Formula; Space group; System; Method; Remark; Result; lab value
ZrTe₂I₂; -; nanosheet; DFT-PBEsol; -; electron affinity 4.34 eV; -
Fe-Pd-Pt compound Fe₆PdPt; P4/mmm, no. 123; -; PET-OMat-S (machine-learned potential); -; "shear modulus (Hill average) 35.82 GPa; Young's modulus (Hill average) 98.03 GPa; elastic constant C11 143.6 GPa; elastic constant C12 113.1 GPa; elastic constant C13 116.5 GPa; elastic constant C33 138.5 GPa"; -
Si₂CN₄; Aea2, no. 41; +1.2% equibiaxial strain in (001); PBE+D3(BJ); -; volume 13.4 Å³ per atom; -
4H-ZnS; P6₃mc, no. 186; +1.2% equibiaxial strain in (0001); TPSS; -; calculated smallest direct gap 2.172 eV; unstrained ZnS (4H, P63mc): band gap 3.85 eV
NaPt3B; P6/mmm; -; WC; -; density of states within about 0.2 eV of the Fermi level 0.300 states/eV per atom; -
lithium niobium oxide LiNbO₃; C2/m, no. 12; [100] axis strained uniaxially by -1.6%; MACE-MPA-0 (machine-learned potential); -; "energy relative to the unstrained cell 1.449 meV/atom; uniaxial stress, positive in tension -2.248 GPa"; -
orthorhombic perovskite BaTiO₃; -; -3% equibiaxial strain in (001); optB88-vdW; -; "energy relative to the unstrained cell 27.75 meV/atom; mean in-plane stress, positive in tension -11.46 GPa"; -
Sn2PbSi; Pmm2; -1.5% biaxial strain in the (001) plane; DFT (LDA); -; volume 29.7 Å³ per atom; -
cubic Li₃Bi; Fm3̄m, no. 225; -; DFT-PBE; -; "lattice constant a 6.715 Å; density 5.041 g/cm³; mean distance to the nearest neighbour 2.908 Å"; a = 6.71 Å (DO_3), density 4.98 g/cm³ (cubic)
yttrium bismuth gallium nitride YBiGaN₃; P3m1, no. 156; -; DFT (LDA); -; volume 13.1 Å³ per atom; -
BiSbSe₃; -; nanosheet, +2% uniaxial strain along the shortest lattice vector, other dimensions fixed; HSE06@PBE; -; calculated band gap 1.00 eV; -
HfVS₂Se₂; -; nanosheet; DFT-PBEsol; doubtful; work function 5.41 eV; -